First-principles data

Calculations on BiSbS3 (space group C2) with DFT-PBEsol (remark: doubtful: it relaxed to a cell whose proportions differ from the given one's by over 8%) yield a calculated direct band gap of 1.157 eV.

With DFT-PBE, we obtain for a freestanding sheet of PbCl2 (lead(II) chloride) an IP of 7.36 eV.

With DFT-PBE, we obtain for Au4SnIn (space group R3) (at p = 8 GPa) an electronic density of states near the Fermi level (within about 0.2 eV) of 0.291 states/eV per atom.

With rev-vdW-DF2, we obtain for BeAl (space group P-6m2) an electronic density of states near the Fermi level (within about 0.2 eV) of 0.392 states/eV per atom and a Fermi-surface average of vF of 11.36 10⁵ m/s.

Experiment gives Pd (Fm-3m) a C44 of 71.73 GPa (cubic, single crystal, 300 K), a Poisson's ratio of 0.39 (296 K, annealed), a longitudinal speed of sound of 4.64 km/s (cubic, 0 K), a transverse speed of sound of 1900 m/s, or 1.9 km/s (fcc) and a Debye temperature of 274 K (fcc). Calculations on fcc palladium with DFT-PBEsol yield a stiffness matrix element C44 of 82.34 GPa, a ν_VRH of 0.374, a polycrystalline longitudinal elastic wave velocity vl of 4.833 km s⁻¹, a transverse sound velocity vt of the polycrystalline aggregate of 2.164 km s⁻¹ and a Debye temperature ΘD from the average sound velocity of 296.8 K.

Calculations on Ga5As2Sb3 (space group R3m) (uniaxial strain ∥ [0001]: +3%) with DFT-PBE yield a lattice constant a of 4.251 Å, a c-axis lattice parameter of 53.76 Å, a density of 5.115 g/cm3, an average nearest-neighbor distance of 2.600 Å, a distance from arsenic to the closest atom in its first coordination shell of 2.525 Å and a first-shell As bond distance (max.) of 2.581 Å.

Calculations on Pb4SnS4Te (space group R3m) with PET-OMat-S (machine-learned potential) yield a cell volume per atom of 28.2 Å^3/atom.

Calculations on Pb2Bi2Se5 (space group P-3m1) with DFT-HSE06 yield a calculated direct band gap of 0.851 eV.

With BLYP, we obtain for half-Heusler NbFeBi (space group F-43m) a cell volume per atom of 19.7 Å^3/atom.

With DFT-PBEsol, we obtain for GaAlS3 (space group Cm) (remark: doubtful) a hole effective mass (harmonic mean over directions) of 0.841 mₑ.

Calculations on GeSi3 (space group P3m1) (under biaxial strain of +1.2% in the (0001) plane) with GLLB-SC yield a hole effective mass (harmonic mean over directions) of 0.216 mₑ.

Calculations on HfZrTi2O8 (space group P2) with TPSS (remark: doubtful: it includes the strain energy of another functional's geometry) yield a ΔHf of -3.26 eV per atom.